Tm(OH)3 (P63/m): theory against experiment

Density. Calculations give 6.36 g/cm³ with optB86b-vdW. Measurements give 6.28 g/cm³.